Calculations on Ca4HfC9 [Im-3m] with a learned potential, on slabs that it relaxed and DFT didn't yield a weighted surface energy ⟨γ⟩ from the Wulff construction (slabs optimised with an ML potential, not with DFT) of 1.59 J/m², an area fraction of the dominant facet family in the Wulff shape (MLIP-relaxed slabs, no DFT relaxation) of 61 %, a Wulff shape flatness (MLIP-relaxed slabs, no DFT relaxation) of 1, a Wulff shape elongation (MLIP-relaxed slabs, no DFT relaxation) of 1 and a sphericity Ψ of the Wulff construction from slabs optimized with a machine-learned interatomic potential and not with DFT of 0.98.